1. TaNb₃AsP₃(010) [Cm], d_slab = 5.0 Å: r2SCAN (remark: doubtful: it includes the strain energy of another functional's geometry) surface energy σ 2.7 J/m^2
2. NiCuAl₂(110) [P4/mmm], d_slab = 4.1 Å: LDA (remark: doubtful: it includes the strain energy of another functional's geometry) surface energy σ 1.7 J/m^2
3. pyrite-type NiS2 [Pa-3], (001) surface, 11.0 Å film: PBEsol surface energy σ 0.3 J/m^2
4. rock-salt SiC(001), d_slab = 8.1 Å: LDA surface energy σ 1.7 J/m^2 [measured: SiC (phase not stated): mean surface energy 2.8 J/m² (ceramic)]
5. W₃GeSi₅(001) [C2], d_slab = 13.3 Å: MACE-MPA-0 (machine-learned potential) surface energy σ 1.8 J/m^2
6. AuPb₂Sn₂(100) [Aea2], d_slab = 10.4 Å: PBE surface energy σ 0.4 J/m^2
7. Cd5S3Se2 [R3m], (11-20) surface, 4.2 Å film: SevenNet-l3i5 (machine-learned potential) surface energy σ 0.2 J/m^2
8. CaBi₂(001) [Cmcm], d_slab = 9.0 Å: LDA (remark: doubtful: it includes the strain energy of another functional's geometry) surface energy σ 0.7 J/m^2